First-principles data

formula, space group, case, functional, calculated bandgap [eV], measured
TiVBr6, P-31m, on the lattice of HfVBr6, revTPSS, 0.5, -
InB3N4, P-4m2, -, DFT-HSE06, 2.8, -
SrAlZn2Ga, "Imm2, #44", -, HISS, 0.0, -
RbIn2ClBr2, "I4/mmm, #139", -, DFT-HSE06, 2.5, -
C, "Fd-3m, #227", -, DFT-HSE06, 5.3, "band gap = 5.47 eV (diamond, undoped)"
CsCuSe, Cmcm, -, DFT-HSE06, 2.8, -
Hf2TiNbN, P4/mmm, -, DFT-HSE06, 0.0, -
SrCaY2Au4Zn4, "C2/m, #12", -, HISS, 0.0, -